Computed values

rutile TiO2 with 1 Ca for Ti and 2 F for O in 8 formula units, lowest arrangement found, stress-free, space group P1, the ideal rutile cell's axes a ≤ b, single domain at 0 K and fixed strain by LDA (remark: the same calculation in r2SCAN+rVV10 missed its lab check; the cell is polar, so this may be a frozen ferroelectric's response; undoped rutile TiO2 comes out much too soft) → lowest principal value of the static dielectric constant κ 59.5, middle eigenvalue of the static dielectric tensor 62.3, max. principal static k-value 66.8